Computed values

orthorhombic Cs2AgVS4 (Fddd, #70); r2SCAN+rVV10; conduction-band density-of-states effective mass 6.9 mₑ; effective density of states in the conduction band at room temperature 4.5e+20 per cm³; spacing of the two lowest CBs 0.00 eV; valence-band hole effective mass 1.8 mₑ; hole DOS effective mass 4.6 mₑ; NV (300 K) 2.5e+20 per cm³
monoclinic CaGe3Se4 (Pm, #6); DFT (r2SCAN); conduction-band density-of-states effective mass 1.5 mₑ; effective density of states in the conduction band at room temperature 4.4e+19 per cm³; spacing of the two lowest CBs 0.08 eV; valence-band hole effective mass 0.28 mₑ; hole DOS effective mass 0.28 mₑ; NV (300 K) 3.7e+18 per cm³
In3I2Cl (I4/mmm); r2SCAN+rVV10; conduction-band density-of-states effective mass 1.1 mₑ; effective density of states in the conduction band at room temperature 2.8e+19 per cm³; spacing of the two lowest CBs 0.47 eV; valence-band hole effective mass 0.32 mₑ; hole DOS effective mass 0.97 mₑ; NV (300 K) 2.4e+19 per cm³
triclinic C24H12Br2F8N6O2 (P-1, #2); r2SCAN+rVV10; conduction-band density-of-states effective mass 14 mₑ; effective density of states in the conduction band at room temperature 1.3e+21 per cm³; spacing of the two lowest CBs 1.05 eV; valence-band hole effective mass 13 mₑ; hole DOS effective mass 12 mₑ; NV (300 K) 1.1e+21 per cm³
orthorhombic Cu2AlF6 (Pnnm, #58); DFT (r2SCAN); conduction-band density-of-states effective mass 24 mₑ; effective density of states in the conduction band at room temperature 3e+21 per cm³; separation between the lowest conduction band and the next one of the same spin 0.00 eV; energy of the opposite-spin conduction band minimum above the CBM 2.07 eV; valence-band hole effective mass 29 mₑ; hole DOS effective mass 19 mₑ
monoclinic SrGe2Br6 (P2_1/c, #14); r2SCAN+rVV10; conduction-band density-of-states effective mass 3.1 mₑ; effective density of states in the conduction band at room temperature 1.4e+20 per cm³; spacing of the two lowest CBs 0.00 eV; valence-band hole effective mass 1.2 mₑ; hole DOS effective mass 1.1 mₑ; NV (300 K) 3e+19 per cm³
rhombohedral FeTi2(PO4)3 (R-3c, #167); r2SCAN+U; conduction-band density-of-states effective mass 15 mₑ; effective density of states in the conduction band at room temperature 1.4e+21 per cm³; separation between the lowest conduction band and the next one of the same spin 0.00 eV; energy of the opposite-spin conduction band minimum above the CBM 1.20 eV; valence-band hole effective mass 12 mₑ; hole DOS effective mass 7.7 mₑ
FePoBr6 (P-1); r2SCAN+U+rVV10; conduction-band density-of-states effective mass 2.3 mₑ; effective density of states in the conduction band at room temperature 8.7e+19 per cm³; separation between the lowest conduction band and the next one of the same spin 0.01 eV; valence-band hole effective mass 4.9 mₑ; hole DOS effective mass 4.3 mₑ; NV (300 K) 2.2e+20 per cm³
hexagonal NaGaGe (P6_3/mmc, #194); DFT (r2SCAN); conduction-band density-of-states effective mass 2.0 mₑ; effective density of states in the conduction band at room temperature 6.9e+19 per cm³; spacing of the two lowest CBs 0.66 eV; valence-band hole effective mass 0.34 mₑ; hole DOS effective mass 1.3 mₑ; NV (300 K) 3.6e+19 per cm³
rhombohedral IrS2Br (R-3m, #166); DFT (r2SCAN); conduction-band density-of-states effective mass 2.1 mₑ; effective density of states in the conduction band at room temperature 7.4e+19 per cm³; spacing of the two lowest CBs 2.16 eV; valence-band hole effective mass 0.86 mₑ; hole DOS effective mass 3.3 mₑ; NV (300 K) 1.5e+20 per cm³
FrCrMo2O8 (P-3m1); r2SCAN+U; conduction-band density-of-states effective mass 3.0 mₑ; effective density of states in the conduction band at room temperature 1.3e+20 per cm³; separation between the lowest conduction band and the next one of the same spin 0.01 eV; valence-band hole effective mass 4.8 mₑ; hole DOS effective mass 8.2 mₑ; NV (300 K) 5.9e+20 per cm³
monoclinic RbTl2SbO4 (Cm, #8); DFT (r2SCAN); conduction-band density-of-states effective mass 0.85 mₑ; effective density of states in the conduction band at room temperature 2e+19 per cm³; spacing of the two lowest CBs 1.36 eV; valence-band hole effective mass 2.2 mₑ; hole DOS effective mass 2.8 mₑ; NV (300 K) 1.2e+20 per cm³
Bi3TaO7 (C2221); DFT (r2SCAN); conduction-band density-of-states effective mass 0.75 mₑ; effective density of states in the conduction band at room temperature 1.6e+19 per cm³; spacing of the two lowest CBs 0.26 eV; valence-band hole effective mass 2.5 mₑ; hole DOS effective mass 5.7 mₑ; NV (300 K) 3.4e+20 per cm³
monoclinic C10H18N2O6 (P2_1, #4); r2SCAN+rVV10; conduction-band density-of-states effective mass 11 mₑ; effective density of states in the conduction band at room temperature 9.7e+20 per cm³; spacing of the two lowest CBs 0.10 eV; valence-band hole effective mass 29 mₑ; hole DOS effective mass 22 mₑ; NV (300 K) 2.7e+21 per cm³
trigonal HgScPuO6 (P-31c, #163); DFT (r2SCAN); conduction-band density-of-states effective mass 1.7 mₑ; effective density of states in the conduction band at room temperature 5.7e+19 per cm³; separation between the lowest conduction band and the next one of the same spin 0.25 eV; valence-band hole effective mass 2.8 mₑ; hole DOS effective mass 8.5 mₑ; NV (300 K) 6.3e+20 per cm³
monoclinic Co3(N2H4)2(N3)6 (P2_1/c, #14); DFT (r2SCAN); conduction-band density-of-states effective mass 4.9 mₑ; effective density of states in the conduction band at room temperature 2.8e+20 per cm³; separation between the lowest conduction band and the next one of the same spin 0.00 eV; energy of the opposite-spin conduction band minimum above the CBM 2.09 eV; valence-band hole effective mass 13 mₑ; hole DOS effective mass 8.2 mₑ